When In3Ga4AlAs8 [No. 6] (-1% (010) biaxial strain) is calculated with CAM-B3LYP, the computed E_gap is 3.12 eV.
When Be2Si2P3Bi [No. 5] is calculated with DFT-PBEsol, the frequency of the lowest Γ-point optical mode (negative values denote imaginary frequencies) is 108.5 cm⁻¹.
We ran DFT-PBEsol on TiTaNiGa5 [P4/mmm] and found that its mean atomic volume is 14.8 Å³ per atom.
When C6H4ClNO [No. 4] is calculated with r²SCAN+D3(BJ), the enthalpy of formation is -0.01 eV per atom.
When ZrV2Te4 [No. 12] is calculated with DFT-PBEsol (remark: not the ground state), the N(E) within ~0.2 eV of EF is 0.756 states/eV per atom, the spin polarisation of the electronic states near the Fermi level is 55.66 % and the maximum site-projected spin moment is 1.870 μ_B.
When W2CoAl3 [No. 166] (+3% (0001) biaxial strain) is calculated with DFT-PBEsol, the N(E) within ~0.2 eV of EF is 0.313 states/eV per atom, the energy relative to the unstrained structure is 29.83 meV/atom and the avg. in-plane stress (+ = tension) is 11.15 GPa.
When Mg2GdAg [No. 139] is calculated with hybrid DFT (HSE06), the mean atomic volume is 22.4 Å³ per atom.
When TiMoReSe6 [Cm] (-3.6% biaxial strain in the (010) plane) is calculated with rev-vdW-DF2, the N(E) within ~0.2 eV of EF is 0.272 states/eV per atom, the energy relative to the unstrained structure is 20.50 meV/atom and the avg. in-plane stress (+ = tension) is -4.611 GPa.